Calculated properties

Task: estimate the HSE06 hybrid DFT result for a neutral carbon-site vacancy (site 2 of 4) in Zr<sub>6</sub>NbMoC<sub>8</sub> (space group #12) (48-atom supercell, referenced to the pure elements) (remark: doubtful: it includes the strain energy of another functional's geometry).
Answer: defect formation energy 0.65 eV

Task: estimate the DFT (PBEsol) result for the (110) surface plane of TiVRuSn (space group #216) (slab thickness = 8.9 Å).
Answer: surface formation energy 2.00 J/m2

Task: estimate the r2SCAN+rVV10 result for a neutral strontium-site vacancy in SrCo<sub>2</sub>Zn<sub>3</sub> (space group #191) (36-site supercell) (remark: doubtful).
Answer: net μ<sub>spin</sub> per cell 0.102 μB and largest single-site spin moment (m<sub>max</sub>) 1.600 μB

Q: What does DFT (PBEsol) give for a neutral molybdenum-site vacancy (site 3 of 3) in Ta<sub>6</sub>Mo<sub>5</sub>Co (space group #71) (24-atom supercell, referenced to the pure elements)?
A: The defect formation energy is 2.90 eV.

Q: What does HSE06 hybrid DFT give for ordered Fr<sub>2</sub>KI<sub>0.5</sub>Cl<sub>2.5</sub> (space group #164)?
A: The theoretical band gap E<sub>g</sub> is 4.41 eV.

Q: What does AM05 give for the (001) surface plane of orthorhombic antiperovskite Sr<sub>3</sub>SiO (slab thickness = 14.1 Å)?
A: The ionization potential (IP) is 0.45 eV.

Q: What does DFT (PBEsol) give for a (101) film of NiCuIn4 (about 7 Å thick ({111} on the underlying cubic axes), with Sn for the outermost In)?
A: The mean density of states in a window of roughly ±0.2 eV centred on E<sub>F</sub> is 0.473 states/eV per atom.

Task: estimate the DFT (PBEsol) result for the (11-20) surface of MgLa2HfO6 (space group R-3) (5.7 Å film).
Answer: CBM depth below vacuum 1.94 eV

Q: What does EV93 give for a neutral nitrogen-site vacancy (site 1 of 2) in Hf<sub>3</sub>NbMo<sub>2</sub>N<sub>6</sub> (space group #146) (48-site supercell)?
A: The mean density of states in a window of roughly ±0.4 eV centred on E<sub>F</sub> is 0.322 states/eV per atom.

Task: estimate the HSE06 hybrid DFT result for the (110) surface of BaCuBi (space group I41md) (6.6 Å film).
Answer: theoretical smallest valence-to-conduction band gap at the same k-point 1.010 eV

Q: What does HSE06 hybrid DFT give for the (001) surface plane of Mg<sub>3</sub>WN<sub>3</sub> (space group #63) (slab thickness = 4.4 Å)?
A: The ionization potential (IP) is 3.09 eV.

Task: estimate the HISS result for a (11-20)-cut slab of IrB (roughly 14 angstroms thick).
Answer: mean density of states in a window of roughly ±0.2 eV centred on E<sub>F</sub> 0.264 states/eV per atom

Q: What does DFT (PBEsol) give for the (101) surface plane of Co<sub>2</sub>TlSe<sub>2</sub> (space group #139) (slab thickness = 3.6 Å)?
A: The workfunction is 4.46 eV.

Task: estimate the r2SCAN meta-GGA result for substitutional antimony on the titanium site in Ti<sub>2</sub>AlN (space group #194) (1 of 16 replaced).
Answer: ΔE<sub>sub</sub> 4.73 eV

Q: What does rev-vdW-DF2 give for ordered Ga<sub>0.5</sub>Al<sub>0.25</sub>In<sub>0.25</sub>Te<sub>0.25</sub>Se<sub>0.25</sub>S<sub>0.5</sub> (space group #8)?
A: The m<sub>e</sub>* is 0.15 mₑ.

Q: What does HSE06 hybrid DFT give for a neutral zinc-site vacancy in TiNbZn<sub>2</sub> (space group #123) (32-atom supercell, referenced to the pure elements) (remark: doubtful: it includes the strain energy of another functional's geometry)?
A: The defect formation energy is 2.68 eV.

Q: What does sX-LDA give for the (111) surface plane of Rb<sub>2</sub>PdF<sub>6</sub> (space group #225) (slab thickness = 19.8 Å)?
A: The theoretical band gap E<sub>g</sub> is 5.22 eV.

Q: What does HISS give for a neutral interstitial nitrogen atom in Y<sub>6</sub>PSe<sub>3</sub>S<sub>2</sub> (space group #12) (36-site supercell)?
A: The mean density of states in a window of roughly ±0.4 eV centred on E<sub>F</sub> is 0.264 states/eV per atom.

Q: What does DFT (PBEsol) give for triclinic IrTe2 (space group P-1)?
A: The mean density of states in a window of roughly ±0.4 eV centred on E<sub>F</sub> is 0.406 states/eV per atom.

Task: estimate the r2SCAN meta-GGA result for the (11-20) surface plane of In<sub>2</sub>AlN<sub>3</sub> (space group #164) (slab thickness = 7.9 Å).
Answer: surface formation energy 1.90 J/m2

Q: What does r2SCAN meta-GGA give for the (100) surface plane of Rh<sub>2</sub>Sb (space group #62) (slab thickness = 8.5 Å)?
A: The mean density of states in a window of roughly ±0.4 eV centred on E<sub>F</sub> is 0.815 states/eV per atom.

Q: What does r2SCAN meta-GGA give for Rb2NaRhBr6 (space group P-3m1)?
A: The m<sub>e</sub>* is 1.11 mₑ.

Q: What does HSE06 hybrid DFT give for Ca2PtSi (space group R3m)?
A: The mean density of states in a window of roughly ±0.4 eV centred on E<sub>F</sub> is 0.519 states/eV per atom.

Task: estimate the HISS result for substitutional copper on the nickel site in Y<sub>3</sub>Pt<sub>2</sub>Ni (space group #123) (11.1% Cu doping) (remark: doubtful: the k-mesh, or the interpolation on it, may be too coarse).
Answer: mean density of states in a window of roughly ±0.4 eV centred on E<sub>F</sub> 0.410 states/eV per atom